{"formula": "cubic Mo3Cr", "sg": "Pm-3n, #223", "xc": "HSE06 hybrid DFT", "theoretical bandgap [eV]": 0.00}
{"formula": "GeS2", "sg": "P42/nmc", "xc": "rVV10", "theoretical bandgap [eV]": 0.75, "observed": "GeS2 (phase not stated): band gap = 3.4 eV"}
{"formula": "trigonal RbNaHgF6", "sg": "P312, #149", "xc": "DFT (PBEsol)", "theoretical bandgap [eV]": 0.00}
{"formula": "tetragonal BeHg2Zn2Se5", "sg": "I-4m2, #119", "xc": "HSE03", "theoretical bandgap [eV]": 1.19}
{"formula": "rhombohedral In3Tl3AlAs7", "sg": "R3m, #160", "xc": "DFT (PBEsol)", "theoretical bandgap [eV]": 0.00}
{"formula": "GeAsSe", "sg": "Pnna", "case": "+1.5% biaxial strain in the (001) plane", "xc": "rVV10", "theoretical bandgap [eV]": 0.89}
{"formula": "monoclinic InGaBP3", "sg": "Cm, #8", "xc": "r2SCAN meta-GGA", "theoretical bandgap [eV]": 0.76}
{"formula": "rhombohedral Na2SrPbBr6", "sg": "R3, #146", "xc": "TPSSh", "theoretical bandgap [eV]": 4.76}
{"formula": "tetragonal Cs2PtH2", "sg": "I4/mmm, #139", "xc": "MS2", "theoretical bandgap [eV]": 1.62}
{"formula": "W4Nb3Mo", "sg": "Cm", "case": "+1.5% biaxial strain in the (001) plane", "xc": "DFT (PBEsol)", "theoretical bandgap [eV]": 0.00}
{"formula": "orthorhombic Cs2TlCl3", "sg": "Immm, #71", "case": "biaxially strained by -1.5% in the (001) plane", "xc": "HSE06 hybrid DFT", "theoretical bandgap [eV]": 5.01}
{"formula": "zinc-blende BeS", "sg": "F-43m", "case": "-2% biaxial strain in the (110) plane", "xc": "WC", "theoretical bandgap [eV]": 2.71, "observed": "unstrained BeS (F-43m): band gap = 5.5 eV"}
{"formula": "Al4CO4", "sg": "Cmc21", "xc": "HSE06 hybrid DFT", "theoretical bandgap [eV]": 5.21}
{"formula": "orthorhombic In3BP3Sb", "sg": "Amm2, #38", "xc": "HSE06 hybrid DFT", "theoretical bandgap [eV]": 0.95}
{"formula": "Rb2SiSe3", "sg": "P-1", "xc": "HSE06 hybrid DFT", "theoretical bandgap [eV]": 2.99}
{"formula": "Al2S3", "sg": "Pbcn", "xc": "evGW0@r2SCAN", "theoretical bandgap [eV]": 4.16, "observed": "Al2S3 (P61): band gap = 4.1 eV"}
{"formula": "rhombohedral Be3CdS3Se", "sg": "R3m, #160", "xc": "SOGGA11-X", "theoretical bandgap [eV]": 3.69}
{"formula": "tetragonal CoAgSn4", "sg": "P4/mmm, #123", "case": "in the CoCuSn4 lattice", "xc": "mBEEF", "theoretical bandgap [eV]": 0.00}
{"formula": "trigonal SbSeI", "sg": "P3m1, #156", "xc": "DFT-LDA", "theoretical bandgap [eV]": 1.02, "observed": "SbSeI (Pnma): band gap = 1.66 eV (indirect)"}
{"formula": "tetragonal VMo5Ge2", "sg": "P-4m2, #115", "case": "in the TiMo5Ge2 lattice", "xc": "HSE06 hybrid DFT", "theoretical bandgap [eV]": 0.00}
{"formula": "orthorhombic HgSe", "sg": "Pnma, #62", "xc": "HSE06+D3(BJ)", "theoretical bandgap [eV]": 0.84, "observed": "HgSe (F-43m): band gap = 0.0 eV (zero-gap material)"}
{"formula": "tetragonal PtAgCu2", "sg": "I4/mmm, #139", "xc": "HSE06 hybrid DFT", "theoretical bandgap [eV]": 0.00}
{"formula": "orthorhombic Cu2SnTe3", "sg": "Imm2, #44", "case": "biaxially strained by +3% in the (010) plane", "xc": "HSE06 hybrid DFT", "remark": "doubtful", "theoretical bandgap [eV]": 0.21}
{"formula": "hexagonal Nb3AlC2", "sg": "P63/mmc, #194", "xc": "HISS", "theoretical bandgap [eV]": 0.00}